r2SCAN gives the (001) surface of Au6Ag5Ge (Immm) (18.3 Å film) a surface energy of 1.04 J/m2. LDA predicts that a (100)-oriented surface of Li2ZrO3 (Cmmm) (4.2 Å thick) (remark: doubtful: it includes the strain energy of another functional's geometry) has a surface energy of 0.91 J/m2. r2SCAN predicts that the (010) surface of V3Cr (Immm) (4.1 Å film) has a surface energy of 2.87 J/m2. SG4 gives a (100)-oriented surface of HfNiGe (Pnma) (12.9 Å thick) (remark: doubtful: it includes the strain energy of another functional's geometry) a surface energy of 2.59 J/m2. HSE12 gives a (010)-oriented surface of NiCu2Sn4 (C2/m) (6.2 Å thick) (remark: doubtful: it includes the strain energy of another functional's geometry) a surface energy of 0.96 J/m2. PBEsol predicts that the (001) surface of HfPtGe (Pnma) (19.1 Å film) has a surface energy of 2.27 J/m2. BLYP predicts that a (11-20)-oriented surface of La4Au2Ag3 (P-3m1) (10.2 Å thick) (remark: doubtful: it includes the strain energy of another functional's geometry) has a surface energy of 0.69 J/m2. vdW-DF-cx gives a (100)-oriented surface of Pd7In (I4/mmm) (5.9 Å thick) (remark: doubtful: it includes the strain energy of another functional's geometry) a surface energy of 1.96 J/m2. PBEsol gives a (010)-oriented surface of Ag2GeS3 (Cc) (6.0 Å thick) a surface energy of 0.38 J/m2. vdW-DF2 predicts that a (101)-oriented surface of Rh2Pt3 (I4/mmm) (8.1 Å thick) (remark: doubtful: it includes the strain energy of another functional's geometry) has a surface energy of 1.38 J/m2. HSE06 predicts that the (100) surface of SrCo2GeP (I4mm) (5.7 Å film) (remark: doubtful: it includes the strain energy of another functional's geometry) has a surface energy of 1.46 J/m2. HSE03 gives a (11-20)-oriented surface of Ti2SnN (P63/mmc) (4.7 Å thick) (remark: doubtful: it includes the strain energy of another functional's geometry) a surface energy of 1.61 J/m2. PBEsol predicts that a (100)-oriented surface of La2Cu2O5 (C2/m) (18.3 Å thick) has a surface energy of 0.56 J/m2. PET-OMAD-S (machine-learned potential) gives a (110)-oriented surface of Mg2Y3In (P4/mmm) (10.6 Å thick) a surface energy of 0.93 J/m2. BEEF-vdW predicts that a (010)-oriented surface of SrZnGa2 (Cmcm) (10.6 Å thick) (remark: doubtful: it includes the strain energy of another functional's geometry) has a surface energy of 0.58 J/m2. PET-OMat-S (machine-learned potential) gives a (100)-oriented surface of ordered In0.8Al0.2P0.6Sb0.4 (I-4m2) (8.6 Å thick) a surface energy of 0.48 J/m2. r2SCAN gives a (110)-oriented surface of Sc3BiTe2 (I4/mmm) (11.7 Å thick) a surface energy of 0.34 J/m2. r2SCAN gives a (11-20)-oriented surface of SrNiF6 (R-3m) (10.7 Å thick) a surface energy of 0.28 J/m2. PBEsol predicts that a (010)-oriented surface of ordered Ga0.6Al0.4P0.4Sb0.6 (Cm) (8.3 Å thick) has a surface energy of 0.64 J/m2. HSE06 gives a (001)-oriented surface of CeRu4Sn6 (I-42m) (14.6 Å thick) (remark: doubtful: it includes the strain energy of another functional's geometry) a surface energy of 1.59 J/m2. SevenNet-0 (machine-learned potential) gives a (110)-oriented surface of Ta3Ni2 (I4/mmm) (8.9 Å thick) a surface energy of 2.10 J/m2. r2SCAN predicts that a (001)-oriented surface of ZnVO3 (Pnma) (5.0 Å thick) has a surface energy of 1.11 J/m2. PBEsol predicts that a (110)-oriented surface of NaAlSe2 (I-42d) (11.7 Å thick) has a surface energy of 0.46 J/m2. r2SCAN gives a (010)-oriented surface of ordered InAs0.25Sb0.75 (C2/m) (10.4 Å thick) a surface energy of 0.45 J/m2.